Simulation summary

formula  symmetry  theory  result
BaPI  Cc  HSE06@PBE  calculated minimum vertical band gap 0.886 eV
Re₃MoO₁₂  P4/mmm, #123  LDA  D(E) averaged from about 0.4 eV below to about 0.4 eV above EF 0.189 states/eV per atom